formula & space group & functional & remark & result \\
\hline
monoclinic MnGa2I8 & C2/m & r²SCAN+U+rVV10 & - & Neel temperature 1.2 K; mean field temperature 1.8 K; Curie Weiss temperature -2.2 K; magnon bandwidth 0.21 meV; fastest magnon speed 0.17 km/s; slowest magnon speed 0.06 km/s \\
triclinic C12H13O9Rb & P-1 & r²SCAN+rVV10 & - & electrons per atom (filled shells, O 2p) 4.7; band centre from the valence band top (filled shells, O 2p) -3.90 eV \\
monoclinic NaLiRuO3 & C2/m & r²SCAN & - & electron density of states mass 20 m_e; effective density of conduction states at 300 K 2.3e+21 per cm³; distance to the next conduction band of its spin 0.00 eV; hole mass 15 m_e; hole density of states mass 14 m_e; effective density of valence states at 300 K 1.4e+21 per cm³ \\
orthorhombic manganese disulfide & Pmn21 & r²SCAN+rVV10 & - & hole mass (along b) 0.35 m_e; hole mass (along a) 0.62 m_e; hole mass (along c) 3.9 m_e \\
tetragonal Ca2InBi4 & I4/mmm & r²SCAN+rVV10 & metallic, and in good metals electrons carry most of the heat & bulk over shear modulus 2.70; longitudinal sound speed 2.88 km/s; transverse sound speed 1.43 km/s; mean sound speed 1.61 km/s; Debye temperature 152 K; minimum lattice thermal conductivity 0.32 W/(m K) \\
CaAuF6 & P-1 & HSE & - & computed least direct gap 2.52 eV; computed band gap with spin-orbit coupling 2.46 eV \\
tetragonal Sr2MnAsO6 & I4/m & r²SCAN+U & - & volume 11.5 Å³ per atom \\
triclinic KLiBi2F8 & P-1 & HSE & - & computed least direct gap 5.58 eV; computed band gap with spin-orbit coupling 4.87 eV; computed least direct gap with spin-orbit coupling 5.03 eV \\